Computed values

| Formula | System | Functional | Remark | Mean cation Bader charge in cation layer 1 (counted from the surface, mean of both faces) [e] | Mean cation Bader charge in cation layer 2 (counted from the surface, mean of both faces) [e] |
|---|---|---|---|---|---|
| unsupported 3-cation-layer ZrO2 (011) slab cleaved from the centrosymmetric orthorhombic Pbcn phase | indexed on a 5.0 × 5.6 × 5.2 Å cell, bare | r2SCAN+rVV10 | not checked against measurements; the Pbcn crystal isn't quite a minimum; the film left that phase as it relaxed, and what it became depends on the search | 2.56 | 2.64 |